Calculated properties

PET-MAD-S 1.6+D3(BJ) (machine-learned potential) predicts that tetragonal AlBiS$_{4}$Zn in I$\bar{4}$, no. 82 (remark: without LO-TO splitting) has a highest-frequency Γ mode without LO–TO splitting of 429 cm⁻¹.

SevenNet-0 (machine-learned potential) gives trigonal CGa$_{2}$O in P3m1, no. 156 (remark: without LO-TO splitting) a highest-frequency Γ mode without LO–TO splitting of 718 cm⁻¹.

SevenNet-l3i5 (machine-learned potential) gives rhombohedral B$_{4}$In$_{3}$LaO$_{12}$ in R32, no. 155 (remark: without LO-TO splitting) a highest-frequency Γ mode without LO–TO splitting of 1236 cm⁻¹.

As measured, BeO (P63mc) has a highest zone-centre phonon of 1097 cm⁻¹ (bromellite, Raman). PBE+D3 predicts that alpha-beryllium oxide (remark: without LO-TO splitting) has a highest-frequency Γ mode without LO–TO splitting of 872 cm⁻¹.

DFT (PBEsol) gives trigonal InN$_{2}$Sc in P3m1, no. 156 (remark: without LO-TO splitting) a highest-frequency Γ mode without LO–TO splitting of 561 cm⁻¹.

DFT (PBE) predicts that hexagonal BrCo$_{2}$P in P$\bar{6}$m2, no. 187 (-1.5% biaxial strain parallel to (0001)) (remark: without LO-TO splitting) has a highest-frequency Γ mode without LO–TO splitting of 417 cm⁻¹.

DFT (r2SCAN) gives monoclinic C$_{7}$Si$_{5}$ in C2, no. 5 (remark: without LO-TO splitting) a highest-frequency Γ mode without LO–TO splitting of 988 cm⁻¹.

DFT (PBE) predicts that tetragonal Al$_{2}$BiLuO$_{6}$ in P4/mmm, no. 123 (under 7.5 GPa pressure) (remark: without LO-TO splitting) has a highest-frequency Γ mode without LO–TO splitting of 817 cm⁻¹.

MACE-MPA-0 (machine-learned potential) gives tetragonal Fe$_{9}$Pd$_{2}$Pt in P4/mmm, no. 123 (remark: without LO-TO splitting) a highest-frequency Γ mode without LO–TO splitting of 200 cm⁻¹.

PET-OMAD-S (machine-learned potential) predicts that trigonal AlGa$_{3}$N$_{4}$ in P3m1, no. 156 (remark: without LO-TO splitting) has a highest-frequency Γ mode without LO–TO splitting of 748 cm⁻¹.

MEAM (force field) predicts that B2 AlPt in Pm$\bar{3}$m, no. 221 ((001) plane strained biaxially by +1.5%, remaining dimensions unchanged) (remark: without LO-TO splitting) has a highest-frequency Γ mode without LO–TO splitting of 337 cm⁻¹.

DFT (PBEsol) predicts that CsPbBr2I in P4/mmm (+1.6% uniaxial strain along [110], other dimensions held) (remark: without LO-TO splitting) has a highest-frequency Γ mode without LO–TO splitting of 80 cm⁻¹.